Computed values

According to r²SCAN, ZnGeTi2O6 [R3] has a hole effective mass (harmonic mean over directions) of 4.388 m_0.
At the GGA-PBE level, the potassium silver lead nitride KAgPbN2 [P-4m2] shows a density of 5.446 g cm⁻³, an average nearest-neighbour interatomic distance of 2.506 Å and an average distance from the Ag site to its 4 nearest neighbors of 2.373 Å.
At the DFT-LDA level, CaLi2 intermetallic [I4/mmm] shows a density of states N(E) averaged over approximately E_F ± 0.2 eV of 0.811 states/eV per atom.
According to GGA-PBEsol, NiAs-type molybdenum mononitride (remark: doubtful) has an average band velocity magnitude at E_F of 3.781 10⁵ m/s.